Computed values

RPBE ΔSCF on r2SCAN+rVV10 geometries run on clean NiSi(010) surface (indexed in Pnma with b as the shortest axis), Pt atom (in C2H6Pt; bonded to 2 C, and to 2 Si and 2 Ni of the surface) of reacted Pt(MeCp)Me3 (split into C2H6Pt (on Ni and Si), C6H7 (on Ni and Si) and CH3 (on Si)), coverage 0.89 × 10¹⁴ cm⁻² (remark: not checked against measurements; the thin slab distorts; the surface is metastable, as it has a lower form; other products may be lower; less sure for a transition metal in a compound) finished: core-level Pt 4f7/2 binding-energy shift (relative to Pt bonded to 8 C in gaseous Pt(MeCp)Me3, after adding the adsorbate-free surface's work function) = -2.14 eV
RPBE ΔSCF on r2SCAN+rVV10 geometries run on bare RuAl(110) surface, Pt atom (bonded to 4 C, and to 2 Ru and Al of the surface) of intact adsorbed Pt(MeCp)Me3, coverage 1.00 × 10¹⁴ cm⁻² (remark: not checked against measurements; partly dissociated, with a bond stretched by over 18%; at best metastable, as a reacted form is lower; less sure for a transition metal in a compound) finished: core-level Pt 4f7/2 binding-energy shift (relative to Pt bonded to 8 C in gaseous Pt(MeCp)Me3, after adding the adsorbate-free surface's work function) = -1.89 eV